First-principles data

crystal & space group & method & average electron effective mass [m0] \\
\hline
CaZnSnAs2 & Cmc21 & r2SCAN & 0.44 \\
Na$_3$LaAc$_2$S$_6$ & C2/m & r²SCAN+rVV10 & 0.63 \\
βII-lithium cobalt silicate & - & r²SCAN+U & 21.00 \\
Cs$_2$Li$_2$TiSe$_4$ & C222 & r²SCAN+rVV10 & 1.90 \\
SrInPaO$_5$ & C2/c & r2SCAN & 0.68 \\
TbErCu$_2$O$_4$ & P$\bar{3}$m1 & r2SCAN & 0.78 \\
Cs$_4$SnO$_4$ & P2$_1$/c & r²SCAN+rVV10 & 0.39 \\
Ca$_3$Fe$_2$Re$_2$O$_{12}$ & P1 & r²SCAN+U & 3.60 \\